DFT results

Crystal & Symmetry & Method & Incompressibility [GPa] \\
\hline
Bi$_3$AuCu & P2$_1$/m, #11 & DFT (PBEsol) & 54 \\
Ga$_3$AuSc$_2$ & P3m1, #156 & DFT (PBEsol) & 98 \\
Ag$_2$Mg$_2$Ba & I4/mmm, #139 & HSE12s & 33 \\
LaLuIr4B4N2 & Cmmm & HISS & 266 \\
Ag$_2$InYSr$_2$Se$_6$ & Cm, #8 & r2SCAN meta-GGA & 54 \\
TiLuNO$_2$ & I2$_1$2$_1$2$_1$, #24 & HISS & 224 \\
Al$_3$Ga$_2$As$_5$ & R3m, #160 & GFN1-xTB (tight binding) & 62 \\
HfTiC2 & Pmmn & PET-OMAD-S (machine-learned potential) & 244 \\
Os$_4$YLa & F$\bar{4}$3m, #216 & SevenNet-0 (machine-learned potential) & 187 \\
MgGaZnTa & I$\bar{4}$m2, #119 & HISS & 114 \\
ZnCdBe$_2$Se$_4$ & R3m, #160 & DFT (PBEsol) & 65 \\
RhKS$_2$ & P$\bar{3}$m1, #164 & PET-OMAD-S (machine-learned potential) & 70 \\
K$_2$C$_4$N$_4$IBr & C2/m, #12 & PET-OMAD-S (machine-learned potential) & 11 \\
Sc2Te2S & R-3m & rVV10 & 34 \\
Co$_2$LaGeP & I4mm, #107 & DFT (PBEsol) & 125 \\
Ir4In4AlB & C2/m & HSE06 hybrid DFT & 162 \\